Simulation summary

the first transition state in the aqueous cleavage of the Si-Sb bond of SiH2(OH)-SbH2 (a cluster model of antimony-doped silicon) by HF (3 further explicit waters, etchant at 1 mol/L, associative path; at this point: Si-F forms and 2 H transfers) was studied in B3LYP-D4/C-PCM, where its Si(central)–Sb(leaving) bond length equals 2.621 Å, its abs(ν_imag) equals 533 cm-1, its Si-F distance (forming bond) equals 1.927 Å and its angle between the forming bond and the leaving-group bond equals 85 deg.